Calculated properties

AgMo3 in Cmmm was studied in PET-OMat-S (machine-learned potential) (remark: without LO-TO splitting), where its top optical phonon equals 238 cm-1. the (110) CoV8 surface in I4/mmm (18.5 Å film) was studied in PBEsol, where its surface energy equals 2.99 J/m2. the (11-20) CaAl2Si2-type As2BaMg2 surface in P-3m1 (8.9 Å film) was studied in r2SCAN, where its surface energy equals 0.74 J/m2. Within PBEsol, As3Ga6PSb2 in P1 is found to have a volume of 24.0 Å³/atom. Mg7Sn in I4/mmm was studied in r2SCAN, where its calculated band gap equals 0.00 eV. The (010) surface of Ba2GaSnAs in P21/m (4.6 Å film) was studied in r2SCAN, where its mean distance to the nearest neighbour equals 2.684 Å, its distance between the film's outermost nuclei equals 2.540 Å and its shortest distance between two atoms equals 2.299 Å. A (110) thin film of Au3SbSn2 (about 13 Å thick (on the ordered crystal's own axes), with Si for the outermost Sn) was studied in HSE06, where its work function equals 4.89 eV. An As substitutional on Si in Co2NpSi2 in I4/mmm (1 in 10) was studied in vdW-DF2 (remark: not the ground state; doubtful: it includes the strain energy of another functional's geometry), where its substitution energy equals 0.37 eV.